Simulation summary

ZnSnN2 (space group R3m) by DFT-PBE -> cell volume per atom 14.1 A^3/atom
intermetallic InAl$_{6}$ (100) (space group #12), 14.2 Å film by DFT-PBEsol -> average distance from each atom to its closest neighbor 2.790 Å, film thickness (nucleus to nucleus) 13.46 Å, minimum interatomic distance 2.717 Å
intermetallic PaPt$_{3}$ (space group #194) by MACE-MPA-0 (machine-learned potential) -> cell volume per atom 18.2 A^3/atom
epsilon-dititanium nitride (space group #136) by DFT-r2SCAN -> average DOS within approximately ±0.2 eV of the Fermi level 0.453 states/eV per atom
Cu$_{2}$InAlO$_{4}$ (copper indium aluminum oxide) (space group #164), neutral Cu vacancy defect (Vac$_{Cu}$), 32-atom cell by DFT-PBEsol -> average outward movement of the atoms coordinating the defect site 0.058 Å, maximum host-atom displacement 0.086 Å
Cu3Au-type TiPt$_{3}$ (111), 11.3 Å film by optB88-vdW -> average DOS within approximately ±0.2 eV of the Fermi level 0.478 states/eV per atom
HfTiO4 (space group P21212), (010) surface, 10.1 Å film by DFT-PBEsol -> electron affinity χ 3.93 eV
zirconium titanate (space group #119) by DFT-HSE06 (remark: doubtful: it includes the strain energy of another functional's geometry) -> ΔE$_{mix}$ vs. I41/amd TiO$_{2}$ and I41/amd ZrO$_{2}$ 33.06 meV atom⁻¹
hcp gold (0001) (space group #194), 12.2 Å film by DFT-PBEsol (remark: doubtful: the k-mesh, or the interpolation on it, may be too coarse) -> vacuum work function 5.39 eV; vs experiment: Au (Fm-3m): work function = 5.22 eV
MgZn$_{2}$Cd$_{2}$O$_{5}$ (magnesium zinc cadmium oxide) (space group #8) by DFT-PBEsol -> harmonic average of the effective mass of holes over crystal directions 0.336 m_0, ΔE$_{mix}$ vs. Cm MgZn$_{4}$O$_{5}$ and Cm MgCd$_{4}$O$_{5}$ 8.706 meV atom⁻¹
AuGaTe$_{2}$ (gold gallium telluride) (space group #156), Zn incorporated on the Ga sublattice (Zn$_{Ga}$), 25% Zn by DFT-PBE -> cell parameter a 4.452 Å, c-axis length 7.313 Å, average distance from the dopant site to its 4 nearest neighbors 2.740 Å, ΔV$_{atom}$/V$_{atom}$ -1.913 %
TiIrBr6 (space group C2), sheet, 1 layer by DFT (LDA) -> largest local spin magnetic moment μ$_{spin}$ 0.742 μB